Simulation summary

fluorinated wurtzite ZnO(0001), with 5.6 bridging F per nm², surface Zn atom (bonded to 3 O, and to O of the adsorbate; 1.2 Å below the adsorbate-free surface's top heavy atom; one of 2 alike) beside reacted acetic acid (split into C2H3O2 (on Zn) and H (on F)), surface concentration Γ = 0.92 nm⁻² by HSE06 ΔSCF on r²SCAN+rVV10 geometries (remark: its lab check passed, but had no case like this; the slab has an unscreened polarization field; the slab's own field lowers the top's lines by roughly 0.2 eV against the substrate's; other products may be lower) => XPS chemical shift of Zn 2p3/2 from the substrate component 0.11 eV
a-InGaZnO4 with OH coverage of 6.9 nm⁻², surface Zn atom (bonded to 4 O; 2.6 Å below the adsorbate-free surface's top heavy atom) beside intact adsorbed (3-dimethylaminopropyl)dimethylindium, surface concentration Γ = 0.86 nm⁻² by PBEsol ΔSCF on r²SCAN+rVV10 geometries (remark: its lab check passed, but had no case like this; one small patch, and a learned potential made the glass; the surface is metastable, as it has a lower form; partly dissociated, with a bond stretched by over 18%; a bond of the surface opens) => XPS chemical shift of Zn 2p3/2 from the substrate component -0.04 eV
α-cristobalite SiO2(101) with 4.9 single silanols per nm², Zn atom (in CH2Zn; bonded to C, and to O of the surface) of the adsorbed product of the step O-ZnMe* + H → O-Zn(CH2)* + H2 (earlier: ZnMe2 binds at O-H and loses Me as CH4), coverage 0.61 per nm² by r²SCAN ΔSCF on r²SCAN+rVV10 geometries (remark: not checked against measurements; the product may have lower forms) => core-level Zn 2p3/2 binding-energy shift (relative to Zn bonded to 2 C in gaseous ZnMe2) -0.18 eV, initial-state part of the Zn 2p3/2 shift (relative to Zn bonded to 2 C in gaseous ZnMe2) 0.38 eV, final-state (screening) part of the Zn 2p3/2 shift (relative to Zn bonded to 2 C in gaseous ZnMe2) -0.56 eV
clean W(110) surface, Zn atom (bonded to 4 W of the surface) of the adsorbed product of the step ZnEt* → Zn* + Et* (earlier: ZnEt2 dissociates at its bond to Et), surface concentration Γ = 0.88 nm⁻² by RPBE ΔSCF on r²SCAN+rVV10 geometries (remark: not checked against measurements; the product may have lower forms) => work-function-corrected Zn 2p3/2 core-level shift relative to Zn bonded to 2 C in gaseous ZnEt2 (adsorbate-free surface Φ added) -2.49 eV
clean m-ZrO2(-111), Zn atom (bonded to 2 C, and to 2 O of the surface) of intact adsorbed ZnEt2, surface concentration Γ = 0.75 nm⁻² by PBEsol ΔSCF on r²SCAN+rVV10 geometries (remark: not checked against measurements) => ΔBE of Zn 2p3/2 vs. 2-fold C-coordinated Zn in gas-phase Zn(C2H5)2 -2.18 eV
clean a-Al2O3 slab, Zn atom (bonded to 2 C, and to O and Al of the surface) of intact adsorbed ZnEt2, surface concentration Γ = 0.90 nm⁻² by HSE06 ΔSCF on r²SCAN+rVV10 geometries (remark: not checked against measurements; one small patch, and a learned potential made the glass; at best metastable, as a reacted form is lower; a bond of the surface opens) => ΔBE of Zn 2p3/2 vs. 2-fold C-coordinated Zn in gas-phase Zn(C2H5)2 -0.85 eV